PBEsol+SOC predicts that nickel (Fm-3m) (+0.5% biaxial strain parallel to (110)) has a density of states within about 0.2 eV of the Fermi level of 1.684 states/eV per atom, a largest spin moment on one atom of 0.607 μB and a largest orbital moment on one atom, in size of 0.045 μB. In the lab, unstrained Ni (fcc, Fm-3m) shows an ordered moment of 0.6 μB (for Ni, 0 K, neutron diffraction). PET-MAD-S 1.6 (machine-learned potential) gives Cd$_3$AlGa$_2$Bi$_3$Te$_3$ (Cc) a volume of 33.7 Å³/atom. GGA-PBEsol gives Ca$_4$Au$_4$AsPBi$_2$ (P3m1) (with the lattice vectors of Sr$_4$Au$_4$AsPBi$_2$) a computed band gap of 0.00 eV. revTPSS predicts that SnGeSe4 (C2/m) (on the lattice of SnPtSe4) has a density of states within about 0.2 eV of the Fermi level of 0.290 states/eV per atom. GGA-PBEsol gives UPd2Sn3 (P6/mmm, no. 191) (remark: not the ground state) a density of states within about 0.2 eV of the Fermi level of 1.504 states/eV per atom, a spin polarisation near the Fermi level of 69.29 % and a largest spin moment on one atom of 2.673 μB. DFT-LDA gives Sc$_2$TaCo (Imm2) (+2% biaxial (010) strain at constant perpendicular cell length) a computed band gap of 0.00 eV. mBEEF predicts that Mg$_4$Ge$_3$Se$_5$Te$_2$ (R3m) has a hole mass (harmonic mean over directions) of 0.773 m_e. GGA-PBEsol predicts that V2MoO8 (Cmm2) has a formation energy of -2.20 eV/atom.